Calculated properties

Task: estimate the G0W0@ωB97X-D3(BJ)//ωB97X-D3(BJ) result for gaseous AlCl2(OSiMe3) (name: dichloro(trimethylsiloxo)aluminium) (remark: not checked against measurements).
Answer: negative of the energy of occupied level 14 relative to vacuum, counted from the highest, degenerate levels grouped 22.3 eV, negative of the energy of occupied level 15 relative to vacuum, counted from the highest, degenerate levels grouped 23.1 eV, negative of the energy of occupied level 16 relative to vacuum, counted from the highest, degenerate levels grouped 25.2 eV and negative of the energy of occupied level 17 relative to vacuum, counted from the highest, degenerate levels grouped 30.1 eV

Q: What does RPBE ΔSCF on r2SCAN+rVV10 geometries give for a surface Mo atom (bonded to O and 10 Mo, and to F and Cl of the adsorbate; 1.1 Å below the adsorbate-free surface's top heavy atom; one of 2 alike) beside reacted ClF3 (split into Cl (on Mo) and 3 × F (on Mo)) on Mo(110)-(2×1)-O (θ = 1/2, 3-fold hollow sites) (coverage 0.89 per nm²) (remark: its lab check passed, but had no case like this; other products may be lower)?
A: The Mo 3d5/2 binding energy (referenced to the Fermi level, calibrated to one measured line) is 228.30 eV and the Mo 3d5/2 binding energy shift relative to the substrate peak is 0.40 eV.

Q: What does PBEsol on r2SCAN geometries give for N on O's site (1.5 Å outside the electrode's outer plane that the polarization points towards; nearest its centre are N at 0.0 Å, Ti at 2.1 Å and Hf at 2.1 Å) in a stack of orthorhombic Hf0.5Zr0.5O2 capacitor with TiN(111) electrodes and an excess of 5.6 oxygen atoms per nm² (remark: atoms' shifts narrowly missed their lab check; one small model of the interface; the oxide has a head-to-head domain wall)?
A: The change in initial-state O 1s binding energy caused by the defect at one atom 3.0 Å from its centre is -0.11 eV, the change in initial-state N 1s binding energy caused by the defect at one atom 3.0 Å from its centre is -0.04 eV, the change in initial-state O 1s binding energy caused by the defect at one atom 3.1 Å from its centre is -0.07 eV, the defect-induced N 1s core-level binding energy shift (initial-state approximation, mean of 2 atoms at 3.1 Å from the defect centre) is -0.02 eV, the defect-induced O 1s core-level binding energy shift (initial-state approximation, mean of 3 atoms at 3.2 Å from the defect centre) is -0.10 eV and the change in initial-state O 1s binding energy caused by the defect at one atom 3.4 Å from its centre is -0.11 eV.

Q: What does RPBE//rev-vdW-DF2 give for the reaction C2H2* → 2 CH* on Co/Si-terminated CoSi2(110)?
A: The activation energy from the adsorbed reactant is 1.84 eV and the ETS − E(gas-phase reactant) is -0.17 eV.

Task: estimate the ωB97M-V/SMD//B3LYP-D4 result for the third transition state in the aqueous oxidation of the Si-H bond of Si(SiH3)(CH3)(OH)-H (a cluster model of silicon with carbon) by peracetic acid (3 further explicit waters, etchant at 1 mol/L, multistep oxidation; at this point: H-O forms, Si-H breaks, O-O breaks and H transfer).
Answer: Wiberg bond index of the Si–H bond to the leaving group 0.59, IAO atomic charge at the Si centre 1.13 e and intrinsic atomic orbital (IAO) charge of the departing hydrogen -0.19 e

Task: estimate the PBEsol on HSE06 geometries result for Mo_i in 4H-SiC in P6_3mc (4H polytype, charge +2, spin 1, about Cs symmetry, nucleus: Mo with 6 C at 2.13 to 2.30 Å and 6 Si at 2.20 to 2.57 Å, part of the defect and with the most spin) (remark: transition-metal guests' couplings missed their lab check; the ground state is unsure; the orbital term is left out, and may be large).
Answer: A_iso(⁹⁵Mo) 32.9 MHz and molybdenum-95 axial hyperfine coupling b (A∥ = a + 2b) -8.83 MHz

Task: estimate the DD-r2SCAN result for the As_Si–Sb_Si complex in Si (net spin 1 μB at charge +1 and 0 μB at charge 0) (remark: it has rearranged away from the named sites; the pair isn't bound at some charges; one vibration describes it poorly; from an extrapolated curve; such values missed their lab check).
Answer: Huang–Rhys factor in charge state 0, starting from the geometry of charge state +1 20

Task: estimate the harmonic transition-state theory on optB88-vdW//rev-vdW-DF2 result for the reaction Ru(EtCp)(dmpd)* + O* → Ru(CH3C(CH2)CHC(CH2)CH2)(EtCp)* + OH* on Ru(10-15) (dmpd: 2,4-dimethylpentadienyl) (remark: the same calculation in rev-vdW-DF2 missed its lab check on barriers; the barrier may be far too high, as the path may not begin at the reactant's lowest pose).
Answer: log10 of the forward reaction rate per site in s⁻¹ at unit coverages and 200 °C -7.5, log10 of the forward reaction rate per site in s⁻¹ at unit coverages and 300 °C -4.2 and log10 of the forward reaction rate per site in s⁻¹ at unit coverages and 400 °C -1.8